According to r2SCAN, BaPdAg3 [I4mm] has a formation energy of -0.23 eV/atom.
At the r2SCAN level, tetragonal LiBaTeF [P4/nmm, no. 129] shows a volume of 24.8 Å³/atom.